transition-state theory on rev-vdW-DF2//r2SCAN+rVV10 predicts that the reaction O-BF2* + H2O → O-BF(OH)* + HF (co-reactant's ligand exchange; following O-H* + BF3 → O-BF2* + HF; the grafted B is bonded to one O of the surface) on SiO$_2$(101) (α-cristobalite, 4.9 single silanols/nm²) (1.63 nm² cell) (remark: r2SCAN+rVV10 missed its lab check on barriers; the products lie above the transition state) has a common logarithm of the reaction rate in s⁻¹ per open site under 1 Torr of reactant gas at 100 °C of 2.3, a common logarithm of the reaction rate in s⁻¹ per open site under 1 Torr of reactant gas at 200 °C of 1.9, a common logarithm of the reaction rate in s⁻¹ per open site under 1 Torr of reactant gas at 300 °C of 1.6, a common logarithm of the reaction rate in s⁻¹ per open site under 1 Torr of reactant gas at 400 °C of 1.4, a log10(k/s⁻¹) from the adsorbed state at 100 °C of 4.0 and a log10(k/s⁻¹) from the adsorbed state at 200 °C of 5.8.